Simulation summary

Calculations on the reaction Ge-O-H* + AlMe3 → Ge-O-AlMe2* + CH4 (next cycle's ligand exchange; following O-H* + GeCl4 → O-GeCl3* + HCl and then O-GeCl3* + H2O → O-GeCl2(OH)* + HCl and then O-GeCl2(OH)* + H2O → O-GeCl(OH)2* + HCl and then O-GeCl(OH)2* + H2O → O-Ge(OH)3* + HCl; the grafted Ge is bonded to one O of the surface) on (101) surface of α-cristobalite SiO2 with 4.9 Q³ silanols per nm² (1.63 nm² cell) with rev-vdW-DF2//r2SCAN+rVV10 (remark: not checked against measurements) yield an adsorption energy before reaction (negative if bound) of -1.06 eV, a reaction energy (from the separated reactants to the separated products) of -1.89 eV, a reaction energy (from the separated reactants to the separated products, at the best site found) of -2.46 eV, a reaction energy (from the separated reactants to the adsorbed products, before desorption) of -2.14 eV and a desorption energy of the gaseous product of 0.25 eV.

With HSE06 on r2SCAN geometries, we obtain for an O atom (bonded to 1 Ga and 3 Zn; 3.11 Å from the defect) at an O vacancy (charge 0; the missing O was bonded to 1 Ga and 3 Zn; nearest metals Zn at 1.4 Å, Zn at 1.8 Å, Zn at 2.1 Å, Ga at 2.2 Å and Ga at 3.5 Å) in amorphous oxide of Ga and Zn in the atomic ratio 1:1 (remark: such values missed their lab check; a learned potential made the glass) a quadrupole coupling C_Q of ¹⁷O of -3.23 MHz.

With HSE06 on r2SCAN geometries, we obtain for the nearest metal to an H on metal at an O vacancy holding two H (charge +2) in amorphous oxide of In and Ga in the atomic ratio 1:2 (remark: such values missed their lab check; a learned potential made the glass; some sites aren't minima in HSE06; some sites include a lasting rearrangement of the glass) a size of the quadrupole coupling C_Q of ⁷¹Ga (mean over 8 sites where that is Ga) of 26.2 MHz, a size of the quadrupole coupling C_Q of ⁷¹Ga (lowest of 8 sites where that is Ga) of 13.2 MHz, a size of the quadrupole coupling C_Q of ⁷¹Ga (highest of 8 sites where that is Ga) of 38.4 MHz, a scatter (1σ) of the size of the quadrupole coupling C_Q of ⁷¹Ga (over 8 sites where that is Ga) of 8.2 MHz, a size of the quadrupole coupling C_Q of ⁷¹Ga (mean over the 4 sites where it's bonded to 3 O and 1 H) of 23.3 MHz and a size of the quadrupole coupling C_Q of ⁷¹Ga (mean over the 4 sites where it's bonded to 4 O and 1 H) of 29.0 MHz.

With r2SCAN, we obtain for Os(i) migration in tetragonal Nb4N3 (space group I4/mmm) (remark: not checked against measurements) a migration barrier (within the (001) plane) of 2.97 eV, a upper bound on the migration barrier (in all three dimensions) of 3.36 eV and a solution energy at the highest saddle (against bulk Os) of 9.27 eV.

Calculations on F on O's site next to F on O's site in monoclinic ZrO2 (space group P21/c) (charge +1, spin 1/2, on the O site with 3 Zr at a mean 2.09 Å and the O site with 3 Zr at a mean 2.09 Å, about C1 symmetry, nucleus: Zr with 5 O at 2.11 to 2.20 Å and 2 F at 2.21 Å, with the most spin) with r2SCAN on HSE06 geometries (remark: hardly checked against measurements for such a metal; much of the isotropic part may be the PAW potential's error; the isotropic part is numerically unsure by about 3 MHz; the orbital term is left out, and may be large; the isotropic part lacks core polarization; in a test radical the isotropic part was over 25% off the all-electron value) yield an isotropic ⁹¹Zr hyperfine coupling a of 73.3 MHz.

With LAK on r2SCAN geometries, we obtain for InAlP2 (P-4m2) containing 1.4×10²¹ Zn atoms/cm³ in place of 12.5% of the In atoms (ordered alloy, periodic array of neutral dopants, at the undoped r2SCAN lattice, no spin-orbit coupling) (remark: not checked against measurements) a shift of the valence band edge on doping (aligned at the host's cores) of 0.128 eV, a spectral weight kept by the valence band edge of 96 %, a share of the valence band edge on Zn of 4.3 %, a shift of the conduction band edge on doping (aligned at the host's cores) of 0.121 eV, a spectral weight kept by the conduction band edge of 100 % and a share of the conduction band edge on Zn of 2.7 %.

Calculations on ordered Se-for-Mo substitution (1 per 16 Mo sites) in molybdenum (space group Im-3m) (neutral Mo15Se cell of symmetry Pm-3m, in tension along [100], other stresses relaxed) with RPBE (remark: not checked against measurements; earlier instabilities weren't tested) yield an ideal tensile strength (first peak of the true stress) of 22.0 GPa, an engineering tensile strain at the peak stress of 12.5 % and a change in the ideal tensile strength from the pure host's of -19.9 %.

With r2SCAN, we obtain for Na interstitial at the C core of the vacancy-type Frank partial in hexagonal silicon carbide (space group P6_3mc) (4H polytype, Burgers vector 1/4[0001], line along ⟨11-20⟩, fault plane (0001), lowest core structure found, one defect per 12.3 Å of line) (remark: this method missed its lab check in Si; the clean core has a lower form, which was corrected for; the core shifts or is rebuilt, so it depends on the defects' spacing) a binding energy to the dislocation (positive if they attract, Fermi level 0.57 eV above the valence band) of 4.05 eV and a binding energy to the dislocation (positive if they attract, Fermi level 1.74 eV above the valence band) of 4.56 eV.

Calculations on the [RhCl3(H2O)3] species in an aqueous medium (octahedral, singlet) with ωB97M-V/SMD//B3LYP-D4 with no outer waters yield an intrinsic atomic orbital charge on Rh of 1.12 e, a mean intrinsic atomic orbital charge per Cl ligand of -0.57 e, a mean intrinsic atomic orbital charge per water ligand of 0.20 e and an intrinsic atomic orbital charge on the most positive H of 0.444 e.

Calculations on the reaction SiFN(CH3)2* → N(CH3)2* + SiF* on Si-terminated Mo5Si3(110) with rev-vdW-DF2 (remark: not checked against measurements) yield a reaction energy (each species adsorbed separately) of -0.21 eV.

Calculations on F replacing O in cubic scandium oxide (space group Ia-3) (net spin 1 μB at charge 0 and 0 μB at charge -1) with r2SCAN (remark: one charge would lose its carrier to a band; such values missed their lab check) yield a relaxation energy (charge 0, from the geometry of charge -1) of 0.85 eV, a Huang Rhys factor (charge 0, from the geometry of charge -1) of 18, an effective phonon energy (charge 0, along the 0/-1 configuration coordinate) of 40 meV, an effective phonon energy (charge -1, along the 0/-1 configuration coordinate) of 37 meV and an emission width at 0 K (hole capture at charge -1) of 0.53 eV.

With PBEsol on HSE06 geometries, we obtain for Ca replacing Ga complexed with a vacancy on the Ga sublattice in beta-gallium oxide (charge -1, spin 1/2, on the Ga site with 4 O at a mean 1.84 Å and the Ga site with 6 O at a mean 2.00 Å, about C1 symmetry) a net spin on all the Ca atoms of 0.00 electrons, a net spin on all the Ga atoms of 0.01 electrons and a net spin on all the O atoms of 0.99 electrons.

With LAK on r2SCAN geometries, we obtain for an O atom (bonded to 3 Ga and 1 Zn at 1.94 to 2.09 Å) in amorphous phase of In-Ga-Zn-O with 1:3:2 cation stoichiometry (defect-free, quenched sample 6) (remark: such values missed their lab check; a learned potential made the glass; the sign means little, as η is near 1) a quadrupole coupling C_Q of ¹⁷O of -2.46 MHz.

Calculations on an ordered monolayer of the carboxylic acid C7H5F9O2 (R-COOH → RCOO* + ½ H2, R = 1H,1H,2H,2H-perfluorohexyl) on pristine (111) facet of Al with BEEF-vdW on rev-vdW-DF2 geometries (remark: not checked against measurements; a thicker slab binds a little more weakly; a small difference, which magnifies errors) yield a reaction energy per added molecule (on going from 2.42 to 2.90 per nm², negative if favourable) of -1.8 eV and a reaction energy per added molecule (on going from 2.90 to 3.63 per nm², negative if favourable) of -2.5 eV.

Calculations on the reaction AlH(CH3)2* → AlH(CH3)* + CH3* on Al-terminated Al3Ta(110) precovered with 5.7 I per nm² (1.4 nm² cell) with optB88-vdW//rev-vdW-DF2 (remark: this method puts whole depositions too far uphill; an adsorbed state may be short-lived; the layer rearranges into a higher form than its reference, and a lower one may exist) yield a reaction energy (each species adsorbed separately) of 0.40 eV.

Calculations on Ni replacing Al in 2H-aluminum nitride (charge -1, spin 1, about Cs symmetry, nucleus: Al with 4 N at 1.86 to 1.90 Å, 3.04 Å from the atom with the most spin) with PBEsol on HSE06 geometries (remark: the isotropic part lacks core polarization) yield an isotropic ²⁷Al hyperfine coupling a of 4.04 MHz and an axial ²⁷Al hyperfine coupling b (A∥ = a + 2b) of 0.72 MHz.

Calculations on vacancy-mediated migration of Be in hexagonal zirconium (space group P6_3/mmc) (on Zr's site, paired with a vacancy of Zr) with r2SCAN (remark: not checked against measurements) yield a migration barrier (within the (001) plane) of 1.00 eV, a upper bound on the migration barrier (in all three dimensions) of 1.07 eV, a top of the highest hop in which the guest moves (above the lowest guest-vacancy pair) of 1.00 eV and a solute-vacancy binding energy (positive if they attract) of 0.01 eV.

With ωB97M-V//r2SCAN+rVV10, we obtain for the reaction Hf* + 4 F* + 4 Sn(acac)2(g) → Hf vacancy + Hf(acac)4(g) + 4 SnF(acac)(g) at a top Hf atom (originally bonded to 6 F; already out on the surface, 6.3 Å from its lattice site) on fluorinated m-HfO2(-111) with 18.3 F/nm² (in a rebuilt form of the surface, 1.31 nm² cell) (remark: r2SCAN+rVV10 missed its lab check on which materials etch; the surface has many rebuilt forms, and lower ones may exist; the surface is metastable, as it has a lower form) an overall reaction energy per atom removed of 1.56 eV.

Calculations on an O atom (bonded to 1 In and 2 Ga; 2.42 Å from the defect) at an O vacancy holding one H (charge -1; as H on metal; the missing O was bonded to 1 In and 2 Ga; nearest metals Ga at 1.7 Å, In at 1.9 Å, Ga at 2.1 Å, Ga at 3.1 Å and Ga at 3.6 Å) in amorphous In-Ga oxide (In:Ga = 1:5) with r2SCAN (remark: not checked against measurements; a learned potential made the glass; metals trap two of the electrons, and in HSE06 such forms are almost never as stable as charge +1; without the cell's charged background, about 0.2 eV higher per unit of positive charge; with the core hole its sign may differ) yield an initial-state O 1s binding-energy shift (relative to its element's mean in the defect-free film) of -0.13 eV and an initial-state O 1s binding-energy shift (relative to the same atom without the defect) of -0.12 eV.

Calculations on the unimolecular gas-phase decomposition of TaCl5(AsH3) to TaCl5 + AsH3 with CCSD(T)//ωB97X-D3(BJ) (remark: not checked against measurements) yield a bond dissociation energy at 0 K of 0.48 eV.

With HSE06, we obtain for Pd on Ga's site in zinc-blende GaAs (space group F-43m) (charge 0, spin 3/2, about Td symmetry, nucleus: Pd with 4 As at 2.45 to 2.46 Å, part of the defect and with the most spin) (remark: the ground state is unsure) a net spin on the atom (in its Voronoi cell) of 0.883 electrons, a net s spin on the atom (in its PAW sphere) of -0.003 electrons, a net p spin on the atom (in its PAW sphere) of 0.059 electrons and a net d spin on the atom (in its PAW sphere) of 0.628 electrons.

Calculations on Mg_Co at the Si-terminated CoSi2(111)/β-Si3N4(0001) coincidence interface (one solute atom per 0.49 nm², matched at 4:1 surface cells, rotated by 0°, Si3N4 strained by -1.2% and -1.2%) with RPBE (remark: the same calculation in r2SCAN missed its lab check; an idealized interface, with no sites tried inside the Si3N4; depends on the coverage, as the cell is narrow; the fracture surfaces are metastable) yield a Rice-Wang change in the work of separation per solute atom (negative if embrittling) (solute on the CoSi2 fracture surface) of -0.55 eV.

Calculations on Nb replacing Ir in orthorhombic iridium monosilicide (space group Pnma) (rich limits set by the pure elements or spontaneous vacancies, ignoring other compounds) with RPBE on r2SCAN geometries (remark: not checked against measurements) yield a solution energy (Ir-rich, Nb from bulk Nb) of 0.74 eV and a solution energy (Si-rich, Nb from bulk Nb) of -0.58 eV.

With DD-PBE0 on HSE06 geometries, we obtain for Ge replacing Y complexed with the O self-interstitial in bixbyite yttrium oxide (charge 0, spin 1/2, on the Y site with 6 O at a mean 2.28 Å, about C1 symmetry, nucleus: Y with 7 O at 2.18 to 2.61 Å, 2.18 Å from the atom with the most spin) (remark: this charge is never the stable one) a net spin on the atom (in its Voronoi cell) of -0.008 electrons.